- FeNd4OS6 (P63mc, hexagonal): DFT (r2SCAN) density 5.50 g/cm³
- La5Si3 (I4/mcm, tetragonal): DFT (r2SCAN) density 5.71 g/cm³; vs experiment: density 5.828 g/cm³ (X-ray)